Calculations on the Si–N bond-breaking reaction of Si(OH)3-N(SiH3)2 (a cluster representing silicon nitride) with HF and acetic acid in water (3 more waters included explicitly, 1 mol dm⁻³ etchant with its components already associated, proceeds associatively) with r2SCAN-D4/SMD//B3LYP-D4 (remark: this method missed its lab check) yield a ΔG(separated reactants → reactant complex) at 25 °C of 6.9 kJ mol⁻¹, a Gibbs free energy of the first transition state (Si-F bond formation) relative to the separated reactants at 25 °C of 47.5 kJ mol⁻¹, a ΔG for forming the first intermediate, an adduct, from the separate reactants at 25 °C of 20.4 kJ mol⁻¹, a free energy of the second transition state (2 hydrogen transfers) with respect to the isolated reactants at 25 °C of 54.1 kJ mol⁻¹, a ΔG of the second intermediate vs. separated reactants (adduct, 25 °C) of 14.6 kJ mol⁻¹ and a G(TS3, Si-N breaking) − ΣG(isolated reactants) at 25 °C of 22.3 kJ mol⁻¹.

Calculations on the ethylenediamine-assisted reaction GeH2(SiH3)-SiH3 + H2O (aq, Ge-Si cleavage, SiGe cluster model) (with 3 extra water molecules treated explicitly, 1 mol L⁻¹ etchant, direct pathway involving no adduct) with PBE0-D3(BJ)/SMD//B3LYP-D4 (remark: this method missed its lab check) yield a ΔG(separated reactants → reactant complex) at 25 °C of 19.7 kJ mol⁻¹, a Gibbs free energy change from the separated reactants to the bond-cleaved intermediate bearing a new group on the central atom at 25 °C of 127.8 kJ mol⁻¹, a free energy of the hydrogen-transfer transition state TS2 with respect to the isolated reactants at 25 °C of 129.8 kJ mol⁻¹ and a ΔGPC relative to isolated reactants (T = 25 °C) of 46.3 kJ mol⁻¹.

With DLPNO-CCSD(T)/CBS//B3LYP-D4 plus ωB97M-V/SMD solvation, we obtain for Si–Si bond scission by OH⁻ in water for the silicon model cluster Si(OH)3–SiH3 (microsolvated by 4 extra waters, 1 mol/L etchant, associative route) (remark: this method missed its lab check) a ΔG(separated reactants → reactant complex) at 25 °C of -22.7 kJ mol⁻¹, a Gibbs free energy of the first transition state (Si-O bond formation) relative to the separated reactants at 25 °C of 36.4 kJ mol⁻¹, a ΔGIM relative to the sum of the isolated reactants (adduct intermediate, T = 25 °C) of 12.1 kJ mol⁻¹, a G(TS2) − G(separated reactants) for Si–Si cleavage with H transfer at 25 °C of 22.9 kJ mol⁻¹ and a ΔGPC relative to isolated reactants (T = 25 °C) of -121.1 kJ mol⁻¹.

Calculations on the rupture of the Si–Br bond of the post-halogen-etch silicon model cluster Si(SiH3)3–Br by HF(aq) (microsolvated by 2 extra waters, 1 mol/L etchant, associative route) with ωB97M-V/C-PCM//B3LYP-D4 (remark: this method missed its lab check) yield a ΔG(separated reactants → reactant complex) at 25 °C of 32.0 kJ mol⁻¹, a free energy of TS1 (Si–F formation with H transfer) relative to the isolated reactants at 25 °C of 41.8 kJ mol⁻¹, a ΔGIM relative to the sum of the isolated reactants (adduct intermediate, T = 25 °C) of 24.6 kJ mol⁻¹, a Gibbs free energy of TS2 (Si–Br bond cleavage with H transfer) relative to the separated reactants at 25 °C of 58.8 kJ mol⁻¹ and a ΔGPC relative to isolated reactants (T = 25 °C) of 11.4 kJ mol⁻¹.

With r2SCAN-D4/SMD//B3LYP-D4, we obtain for the aqueous cleavage of the Si-N bond of Si(NHSiH3)2(OH)-NHSiH3 (a cluster model of silicon nitride) by water (helped by HF) (3 further explicit waters, etchant at 1 mol/L, associative path) (remark: this method missed its lab check) a ΔG(separated reactants → reactant complex) at 25 °C of 15.5 kJ mol⁻¹, a Gibbs free energy of the first transition state (Si-O bond formation) relative to the separated reactants at 25 °C of 60.5 kJ mol⁻¹, a ΔGIM relative to the sum of the isolated reactants (adduct intermediate, T = 25 °C) of 43.6 kJ mol⁻¹ and a ΔGPC relative to isolated reactants (T = 25 °C) of -31.4 kJ mol⁻¹.

With ωB97M-V/C-PCM//B3LYP-D4, we obtain for the reaction in water in which HF, acting with acetic acid, cleaves the Si–Ge bond of a SiH2(GeH3)-GeH3 cluster used to model SiGe (3 more waters included explicitly, 1 mol dm⁻³ etchant with its components already associated, proceeds associatively) (remark: this method missed its lab check) a ΔG(separated reactants → reactant complex) at 25 °C of 53.4 kJ mol⁻¹, a ΔG‡(TS1) relative to separated reactants (Si–F formation + 2 H transfers, 25 °C) of 87.6 kJ mol⁻¹, a ΔG for forming the first intermediate, an adduct, from the separate reactants at 25 °C of 88.2 kJ mol⁻¹, a G(INT2) − G(separated reactants) at 25 °C (bond broken, new group on the center) of 107.3 kJ mol⁻¹ and a ΔGPC relative to isolated reactants (T = 25 °C) of -37.7 kJ mol⁻¹.

Calculations on the aqueous cleavage of the Zr-O bond of ZrF3-OZr(OH)3 (a cluster model of ZrO2) by H2O2 (keeping its O-O bond) (3 further explicit waters, etchant at 1 mol/L, a path on which the metal first binds the new group) with r2SCAN-D4/SMD//B3LYP-D4 (remark: this method missed its lab check; includes the metal's uptake of water; the metal may hold too few waters; forms with a further bridge, which can be much lower, were left out) yield a ΔG(separated reactants → reactant complex) at 25 °C of -64.8 kJ mol⁻¹, a Gibbs free energy of the first transition state (Zr-O bond formation) relative to the separated reactants at 25 °C of -34.5 kJ mol⁻¹, a ΔG of the first intermediate (bond unbroken, new non-aqua ligand on the metal) vs. separated reactants at 25 °C of -64.5 kJ mol⁻¹, a free energy of the hydrogen-transfer transition state TS2 with respect to the isolated reactants at 25 °C of -66.9 kJ mol⁻¹, a G(INT2) − G(separated reactants) at 25 °C (bond intact, new non-aqua ligand on the metal) of -104.5 kJ mol⁻¹ and a third-intermediate free energy relative to infinitely separated reactants (non-water ligand added to the metal, bond still intact, T = 25 °C) of -109.1 kJ mol⁻¹.

With r2SCAN-D4/SMD//B3LYP-D4, we obtain for water-induced Si–Cl scission in Si(OH)3-Cl under aqueous conditions (associative reaction in pure water with 3 more waters included explicitly) (remark: this method missed its lab check) a ΔG(separated reactants → reactant complex) at 25 °C of 0.4 kJ mol⁻¹, a Gibbs free energy of the first transition state (Si-O bond formation) relative to the separated reactants at 25 °C of 38.2 kJ mol⁻¹, a ΔGIM relative to the sum of the isolated reactants (adduct intermediate, T = 25 °C) of 13.1 kJ mol⁻¹, a free energy of the second transition state (Si–Cl bond breaking) relative to the isolated reactants at 25 °C of 13.8 kJ mol⁻¹ and a ΔGPC relative to isolated reactants (T = 25 °C) of -32.6 kJ mol⁻¹.

With DLPNO-CCSD(T)/CBS//B3LYP-D4 plus ωB97M-V/SMD solvation, we obtain for OH⁻ attack on Si(OH)2F-F in water leading to Si–F cleavage (microsolvated by 3 extra waters, 1 mol/L etchant, associative route) (remark: this method missed its lab check) a ΔG(separated reactants → reactant complex) at 25 °C of -34.9 kJ mol⁻¹, a free energy of TS1 (Si–O formation with H transfer) relative to the isolated reactants at 25 °C of 23.6 kJ mol⁻¹, a ΔGIM relative to the sum of the isolated reactants (adduct intermediate, T = 25 °C) of -56.3 kJ mol⁻¹, a free energy of the second transition state (Si–F bond breaking) relative to the isolated reactants at 25 °C of -31.9 kJ mol⁻¹ and a ΔGPC relative to isolated reactants (T = 25 °C) of -46.6 kJ mol⁻¹.

Calculations on Si nitride Si-N bond cleavage by HF + H3O⁺ (Si(NH2)3-NH2 cluster, water as solvent) (3 more waters included explicitly, 1 mol dm⁻³ etchant with its components already associated, proceeds associatively) with LC-ωPBE-D3(BJ)/SMD//B3LYP-D4 (remark: this method missed its lab check) yield a ΔG(separated reactants → reactant complex) at 25 °C of -50.7 kJ mol⁻¹, a Gibbs free energy of the first transition state (Si-O bond formation) relative to the separated reactants at 25 °C of -40.9 kJ mol⁻¹, a ΔG for forming the first intermediate, an adduct, from the separate reactants at 25 °C of -84.7 kJ mol⁻¹, a free energy of the hydrogen-transfer transition state TS2 with respect to the isolated reactants at 25 °C of -74.0 kJ mol⁻¹, a ΔG of the second intermediate vs. separated reactants (adduct, 25 °C) of -108.5 kJ mol⁻¹ and a Gibbs free energy change at 25 °C from the separated reactants to the third transition state (2 H transfers) of -100.8 kJ mol⁻¹.

Calculations on the aqueous cleavage of the Si-N bond of Si(NH2)3-N(CH3)SiH3 (a cluster model of SiCN) by HF with H3O⁺ (3 further explicit waters, etchant at 1 mol/L, its parts already together, associative path) with LC-ωPBE-D3(BJ)/SMD//B3LYP-D4 (remark: this method missed its lab check) yield a ΔG(separated reactants → reactant complex) at 25 °C of -44.9 kJ mol⁻¹, a Gibbs free energy of the first transition state (Si-F bond formation) relative to the separated reactants at 25 °C of -26.1 kJ mol⁻¹, a ΔG for forming the first intermediate, an adduct, from the separate reactants at 25 °C of -104.1 kJ mol⁻¹, a ΔG‡(TS2) with respect to the separated reactants for Si–O bond formation at 25 °C of -72.8 kJ mol⁻¹, a ΔG of the second intermediate vs. separated reactants (adduct, 25 °C) of -88.5 kJ mol⁻¹ and a Gibbs free energy change at 25 °C from the separated reactants to the third transition state (2 H transfers) of -79.2 kJ mol⁻¹.

With LC-ωPBE-D3(BJ)/SMD//B3LYP-D4, we obtain for Ge-H bond scission by HF in GeH(GeH3)(OH)-H (a Ge model cluster) in water (with 3 extra water molecules treated explicitly, 1 mol L⁻¹ etchant, direct pathway involving no adduct) (remark: this method missed its lab check) a ΔG(separated reactants → reactant complex) at 25 °C of 17.9 kJ mol⁻¹, a transition-state Gibbs energy with respect to the separated reactants at 25 °C (Ge-F bond forming, Ge-H bond breaking, 4 hydrogen transfers) of 127.5 kJ mol⁻¹ and a ΔGPC relative to isolated reactants (T = 25 °C) of -7.7 kJ mol⁻¹.

With ωB97M-V/SMD//B3LYP-D4, we obtain for the aqueous reaction of the HF2⁻ ion with Ge(OH)3-NH2 (a model cluster for the oxidised surface of germanium nitride) that breaks the Ge–N bond (microsolvated by 3 extra waters, 1 mol/L etchant, associative route) (remark: this method missed its lab check) a ΔG(separated reactants → reactant complex) at 25 °C of 15.8 kJ mol⁻¹, a Gibbs free energy of the first transition state (Ge-F bond formation) relative to the separated reactants at 25 °C of 27.1 kJ mol⁻¹, a ΔG for forming the first intermediate, an adduct, from the separate reactants at 25 °C of -26.3 kJ mol⁻¹, a ΔG‡(TS2) with respect to the separated reactants for Ge–F bond formation at 25 °C of -0.9 kJ mol⁻¹, a ΔG of the second intermediate vs. separated reactants (adduct, 25 °C) of -33.5 kJ mol⁻¹ and a G(TS3, Ge-N breaking) − ΣG(isolated reactants) at 25 °C of -6.4 kJ mol⁻¹.

With ωB97M-V/SMD//B3LYP-D4, we obtain for the cleavage of the Ge–Ge bond in Ge(OH)3-GeH3 (Ge cluster model) by F⁻ in aqueous solution (microsolvated by 3 extra waters, 1 mol/L etchant, associative route) (remark: this method missed its lab check) a ΔG(separated reactants → reactant complex) at 25 °C of 27.7 kJ mol⁻¹, a ΔG for forming the first intermediate, an adduct, from the separate reactants at 25 °C of 36.2 kJ mol⁻¹, a ΔG(TS2, Ge–Ge cleavage) vs. separated reactants at 25 °C of 124.4 kJ mol⁻¹, a G(INT2) − G(separated reactants) at 25 °C (bond broken, new group on the center) of 117.7 kJ mol⁻¹, a G(TS3, H transfer) − G(isolated reactants) at 25 °C of 131.1 kJ mol⁻¹ and a ΔGPC relative to isolated reactants (T = 25 °C) of 13.2 kJ mol⁻¹.

With ωB97M-V/C-PCM//B3LYP-D4, we obtain for aqueous Si–Ge hydrolysis (cluster: Si(GeH3)(OH)2-GeH3, model for: SiGe, reagent: H2O, assisting species: HF) (with 3 extra water molecules treated explicitly, 1 mol L⁻¹ etchant, direct pathway involving no adduct) (remark: this method missed its lab check) a ΔG(separated reactants → reactant complex) at 25 °C of 22.4 kJ mol⁻¹, a ΔG_TS1 vs. isolated reactants (Si-O forms, Si-Ge breaks, H transfer, 25 °C) of 90.3 kJ mol⁻¹, a Gibbs free energy change from the separated reactants to the bond-cleaved intermediate bearing a new group on the central atom at 25 °C of 81.5 kJ mol⁻¹ and a ΔGPC relative to isolated reactants (T = 25 °C) of -68.0 kJ mol⁻¹.

With ωB97M-V/SMD//B3LYP-D4, we obtain for Si–N bond scission by H3PO4 in water for the SiH3–NHSiH3 cluster model of H-rich SiN_x or polysilazane (with 3 extra water molecules treated explicitly, 1 mol L⁻¹ etchant, direct pathway involving no adduct) (remark: this method missed its lab check) a ΔG(separated reactants → reactant complex) at 25 °C of 32.5 kJ mol⁻¹, a Gibbs energy of activation Δ‡G at 25 °C referenced to the separated reactants (Si–O bond making, Si–N bond breaking) of 55.2 kJ mol⁻¹ and a ΔGPC relative to isolated reactants (T = 25 °C) of -24.6 kJ mol⁻¹.

With LC-ωPBE-D3(BJ)/SMD//B3LYP-D4, we obtain for the aqueous cleavage of the Ga-As bond of Ga(OH)2(H2O)-AsH2 (a cluster model of GaAs) by acid hydrolysis with H3O⁺ (1 further explicit water, etchant at 1 mol/L, hydrolysis) (remark: this method missed its lab check; includes the metal's uptake of water; the metal may hold too few waters; with so few waters the separated reactants lie too high, so the etchant seems too reactive) a ΔG(separated reactants → reactant complex) at 25 °C of -18.7 kJ mol⁻¹, a ΔG‡ of the first step (H transfer) measured from the separated reactants at 25 °C of 35.8 kJ mol⁻¹, a free energy of the intermediate with respect to the isolated reactants at 25 °C (bond unbroken, no new group on the metal center except water) of -14.4 kJ mol⁻¹ and a ΔGPC relative to isolated reactants (T = 25 °C) of 0.4 kJ mol⁻¹.

With ωB97M-V/C-PCM//B3LYP-D4, we obtain for aqueous-phase scission of the zirconium–oxygen bond in Zr(OH)2F-OZr(OH)3 (a molecular model for ZrO2) by H2O2 (whose oxygen–oxygen bond stays intact) (microsolvated by 3 extra waters, 1 mol/L etchant, metal binds the entering ligand first) (remark: this method missed its lab check; includes the metal's uptake of water; the metal may hold too few waters; forms with a further bridge, which can be much lower, were left out) a ΔG(separated reactants → reactant complex) at 25 °C of -69.6 kJ mol⁻¹, a ΔG of the first intermediate (bond unbroken, new non-aqua ligand on the metal) vs. separated reactants at 25 °C of -102.7 kJ mol⁻¹, a free energy of the hydrogen-transfer transition state TS2 with respect to the isolated reactants at 25 °C of -96.5 kJ mol⁻¹, a G(INT2) − G(separated reactants) at 25 °C (bond intact, new non-aqua ligand on the metal) of -136.6 kJ mol⁻¹, a G(TS3, Zr-O breaking) − ΣG(isolated reactants) at 25 °C of -21.4 kJ mol⁻¹ and a ΔGPC relative to isolated reactants (T = 25 °C) of -79.2 kJ mol⁻¹.

With ωB97M-V/C-PCM//B3LYP-D4, we obtain for the wet-etch step in which HF in water breaks the Si-N bond of the SiCN cluster model Si(CH2SiH3)(OH)2-NHSiH3 (microsolvated by 3 extra waters, 1 mol/L etchant, associative route) (remark: this method missed its lab check) a ΔG(separated reactants → reactant complex) at 25 °C of 35.4 kJ mol⁻¹, a Gibbs free energy of the first transition state (Si-F bond formation) relative to the separated reactants at 25 °C of 59.3 kJ mol⁻¹, a ΔGIM relative to the sum of the isolated reactants (adduct intermediate, T = 25 °C) of -4.0 kJ mol⁻¹, a free energy of the second transition state (Si–N bond breaking) relative to the isolated reactants at 25 °C of -4.7 kJ mol⁻¹ and a ΔGPC relative to isolated reactants (T = 25 °C) of -30.5 kJ mol⁻¹.

Calculations on the aqueous oxidation of the Si-Si bond of SiH-Si across the dimer of a nine-atom cage cut from Si(100) and capped with H (a cluster model of silicon) by H2O2 (3 additional explicit water molecules, 1 M etchant, stepwise oxidation) with PBE0-D3(BJ)/SMD//B3LYP-D4 (remark: this method missed its lab check) yield a ΔG(separated reactants → reactant complex) at 25 °C of 26.5 kJ mol⁻¹, a free energy of the intermediate before bond cleavage with respect to the isolated reactants at 25 °C of 104.7 kJ mol⁻¹, a free energy of the second transition state (formation of the Si-O bond with cleavage of the Si-Si and O-O bonds) with respect to the isolated reactants at 25 °C of 113.5 kJ mol⁻¹ and a ΔGPC relative to isolated reactants (T = 25 °C) of -426.6 kJ mol⁻¹.

Calculations on the reaction of the silicon oxynitride model cluster Si(NH2)3-OSiH3 with H3PO4 in water to break the Si–O bond (microsolvated by 3 extra waters, 1 mol/L etchant, associative route) with ωB97M-V/SMD//B3LYP-D4 (remark: this method missed its lab check) yield a ΔG(separated reactants → reactant complex) at 25 °C of -8.1 kJ mol⁻¹, a Gibbs free energy of the first transition state (Si-O bond formation) relative to the separated reactants at 25 °C of 5.8 kJ mol⁻¹, a ΔG for forming the first intermediate, an adduct, from the separate reactants at 25 °C of -25.1 kJ mol⁻¹, a ΔG of the second intermediate vs. separated reactants (adduct, 25 °C) of 16.1 kJ mol⁻¹, a G(TS3, Si-O breaking) − ΣG(isolated reactants) at 25 °C of 23.4 kJ mol⁻¹ and a ΔGPC relative to isolated reactants (T = 25 °C) of -10.6 kJ mol⁻¹.

With ωB97M-V/SMD//B3LYP-D4, we obtain for Ge–S bond oxidation in GeH2(OH)-SGeH3 (GeS2 cluster model) by aqueous H2O2 (3 additional explicit water molecules, 1 M etchant, stepwise oxidation) (remark: this method missed its lab check) a ΔG(separated reactants → reactant complex) at 25 °C of 25.9 kJ mol⁻¹, a Gibbs energy of the first intermediate relative to the separated reactants (with the bond whole after the oxidant has split, 25 °C) of -65.5 kJ/mol, a free energy of the second transition state (2 hydrogen transfers) with respect to the isolated reactants at 25 °C of -63.9 kJ mol⁻¹, a Gibbs energy of the second intermediate relative to the separated reactants (with the bond whole after the oxidant has split, 25 °C) of -104.6 kJ/mol, a Gibbs energy of the third intermediate relative to the separated reactants (adduct after the oxidant has split, 25 °C) of -96.1 kJ/mol and a ΔG(separated reactants → TS4) at 25 °C (H transfer with Ge–S bond breaking) of -86.1 kJ mol⁻¹.

With PBE0-D3(BJ)/SMD//B3LYP-D4, we obtain for the aqueous cleavage of the Si-C bond of Si(CH2SiH3)2F-CH2SiH3 (a cluster model of SiC or SiCO) by HF2⁻ (3 further explicit waters, etchant at 1 mol/L, direct path with no adduct) (remark: this method missed its lab check) a ΔG(separated reactants → reactant complex) at 25 °C of 27.5 kJ mol⁻¹, a Gibbs energy of the transition state relative to the separated reactants (Si-F forms, Si-C breaks and H transfer, 25 °C) of 164.5 kJ/mol and a ΔGPC relative to isolated reactants (T = 25 °C) of -49.2 kJ mol⁻¹.

With r2SCAN-D4/SMD//B3LYP-D4, we obtain for Si-Ge bond breaking by F⁻(aq) in SiGe modeled as a Si(GeH3)2F-GeH3 cluster (microsolvated by 3 extra waters, 1 mol/L etchant, associative route) (remark: this method missed its lab check) a ΔG(separated reactants → reactant complex) at 25 °C of 35.1 kJ mol⁻¹, a ΔG for forming the first intermediate, an adduct, from the separate reactants at 25 °C of 12.7 kJ mol⁻¹, a free energy of the second transition state (Si–Ge bond breaking) relative to the isolated reactants at 25 °C of 46.1 kJ mol⁻¹, a G(INT2) − G(separated reactants) at 25 °C (bond broken, new group on the center) of 48.9 kJ mol⁻¹, a G(Int3) − G(separated reactants) at 25 °C (Int3: bond cleaved, new group on the centre) of 47.4 kJ mol⁻¹ and a relative Gibbs energy of TS4 (hydrogen transfer, 25 °C, separated reactants taken as zero) of 44.0 kJ mol⁻¹.

With r2SCAN-D4/SMD//B3LYP-D4, we obtain for the aqueous cleavage of the Si-H bond of Si(SiH3)3-H (a cluster model of silicon) by water (helped by ethylenediamine) (microsolvated by 3 extra waters, 1 mol/L etchant, associative route) (remark: this method missed its lab check) a ΔG(separated reactants → reactant complex) at 25 °C of 26.3 kJ mol⁻¹, a Gibbs free energy of the first transition state (Si-O bond formation) relative to the separated reactants at 25 °C of 70.6 kJ mol⁻¹, a ΔGIM relative to the sum of the isolated reactants (adduct intermediate, T = 25 °C) of 60.7 kJ mol⁻¹, a Gibbs free energy of TS2 (Si–H bond cleavage with H transfer) relative to the separated reactants at 25 °C of 77.2 kJ mol⁻¹ and a ΔGPC relative to isolated reactants (T = 25 °C) of -30.3 kJ mol⁻¹.

Calculations on the aqueous cleavage of the Si-O bond of Si(OH)3-OPO(OH)2 (a cluster model of phosphosilicate glass) by F⁻ (microsolvated by 3 extra waters, 1 mol/L etchant, associative route) with DLPNO-CCSD(T)/CBS//B3LYP-D4 plus ωB97M-V/SMD solvation (remark: this method missed its lab check) yield a ΔG(separated reactants → reactant complex) at 25 °C of -27.4 kJ mol⁻¹, a free energy of TS1 (Si–F formation with H transfer) relative to the isolated reactants at 25 °C of 5.2 kJ mol⁻¹, a ΔGIM relative to the sum of the isolated reactants (adduct intermediate, T = 25 °C) of -36.9 kJ mol⁻¹, a free energy of the second transition state (Si–O bond breaking) relative to the isolated reactants at 25 °C of -28.4 kJ mol⁻¹ and a ΔGPC relative to isolated reactants (T = 25 °C) of -45.1 kJ mol⁻¹.

Calculations on the Si-O hydrolysis step in acidic wet etching of SiO2 (modeled by the SiF3-OSi(OSiH3)3 cluster) with aqueous H3O⁺ (microsolvated by 3 extra waters, 1 mol/L etchant, associative route) with ωB97M-V/SMD//B3LYP-D4 (remark: this method missed its lab check; probably too high, as the hydronium must stay beside the bond) yield a ΔG(separated reactants → reactant complex) at 25 °C of 39.4 kJ mol⁻¹, a Gibbs free energy of the first transition state (Si-O bond formation) relative to the separated reactants at 25 °C of 57.3 kJ mol⁻¹, a ΔG for forming the first intermediate, an adduct, from the separate reactants at 25 °C of 47.6 kJ mol⁻¹, a ΔG of the second intermediate vs. separated reactants (adduct, 25 °C) of 57.1 kJ mol⁻¹, a G(TS3, H transfer) − G(isolated reactants) at 25 °C of 61.0 kJ mol⁻¹ and a ΔG(INT3, adduct) vs. separated reactants at 25 °C of 55.8 kJ mol⁻¹.

With DLPNO-CCSD(T)/CBS//B3LYP-D4 plus ωB97M-V/SMD solvation, we obtain for the aqueous cleavage of the Si-Si bond of Si(SiH3)(PH2)(OH)-SiH3 (a cluster model of silicon with phosphorus) by F⁻ (microsolvated by 3 extra waters, 1 mol/L etchant, associative route) (remark: this method missed its lab check) a ΔG(separated reactants → reactant complex) at 25 °C of 25.1 kJ mol⁻¹, a Gibbs free energy of the first transition state (Si-F bond formation) relative to the separated reactants at 25 °C of 47.6 kJ mol⁻¹, a ΔG for forming the first intermediate, an adduct, from the separate reactants at 25 °C of 32.4 kJ mol⁻¹, a ΔG(TS2, Si–Si cleavage) vs. separated reactants at 25 °C of 71.8 kJ mol⁻¹, a G(INT2) − G(separated reactants) at 25 °C (bond broken, new group on the center) of 54.6 kJ mol⁻¹ and a G(TS3, H transfer) − G(isolated reactants) at 25 °C of 57.7 kJ mol⁻¹.

Calculations on Si–N bond cleavage in Si(CH3)3-NHSiH3 (a cluster model of SiCN) by HF2⁻ in aqueous solution (microsolvated by 3 extra waters, 1 mol/L etchant, associative route) with ωB97M-V/C-PCM//B3LYP-D4 (remark: this method missed its lab check) yield a ΔG(separated reactants → reactant complex) at 25 °C of 33.7 kJ mol⁻¹, a Gibbs free energy of the first transition state (Si-F bond formation) relative to the separated reactants at 25 °C of 94.0 kJ mol⁻¹, a ΔGIM relative to the sum of the isolated reactants (adduct intermediate, T = 25 °C) of 56.9 kJ mol⁻¹ and a ΔGPC relative to isolated reactants (T = 25 °C) of 9.8 kJ mol⁻¹.

With LC-ωPBE-D3(BJ)/SMD//B3LYP-D4, we obtain for the aqueous cleavage of the Si-O bond of Si(CH3)-O at a corner of the cage Si4O6, whose other corners bear H (a cluster model of a low-k organosilicate) by OH⁻ (3 further explicit waters, etchant at 1 mol/L, associative path) (remark: this method missed its lab check) a ΔG(separated reactants → reactant complex) at 25 °C of 41.2 kJ mol⁻¹, a Gibbs free energy of the first transition state (Si-O bond formation) relative to the separated reactants at 25 °C of 57.4 kJ mol⁻¹, a ΔGIM relative to the sum of the isolated reactants (adduct intermediate, T = 25 °C) of 10.5 kJ mol⁻¹, a free energy of the second transition state (Si–O bond breaking) relative to the isolated reactants at 25 °C of 13.7 kJ mol⁻¹ and a ΔGPC relative to isolated reactants (T = 25 °C) of -74.5 kJ mol⁻¹.

Calculations on the aqueous cleavage of the Si-O bond of Si((CH2)3NH2)(OH)2-OSiH3 (a cluster model of a low-k film or a silane's monolayer) by HF (microsolvated by 3 extra waters, 1 mol/L etchant, associative route) with r2SCAN-D4/SMD//B3LYP-D4 (remark: this method missed its lab check) yield a ΔG(separated reactants → reactant complex) at 25 °C of -27.8 kJ mol⁻¹, a Gibbs free energy of the first transition state (Si-F bond formation) relative to the separated reactants at 25 °C of 19.0 kJ mol⁻¹, a ΔGIM relative to the sum of the isolated reactants (adduct intermediate, T = 25 °C) of 10.8 kJ mol⁻¹, a free energy of the second transition state (Si–O bond breaking) relative to the isolated reactants at 25 °C of 26.7 kJ mol⁻¹ and a ΔGPC relative to isolated reactants (T = 25 °C) of -11.1 kJ mol⁻¹.

With r2SCAN-D4/SMD//B3LYP-D4, we obtain for attack of HF2⁻ in water that cleaves the Si–N bond at the SiH-NH corner of a Si4(NH)6 cage (a model of silicon nitride with the other corners H-capped) (microsolvated by 3 extra waters, 1 mol/L etchant, associative route) (remark: this method missed its lab check) a ΔG(separated reactants → reactant complex) at 25 °C of 19.6 kJ mol⁻¹, a Gibbs free energy of the first transition state (Si-F bond formation) relative to the separated reactants at 25 °C of 29.0 kJ mol⁻¹, a ΔGIM relative to the sum of the isolated reactants (adduct intermediate, T = 25 °C) of -31.8 kJ mol⁻¹ and a ΔGPC relative to isolated reactants (T = 25 °C) of -99.4 kJ mol⁻¹.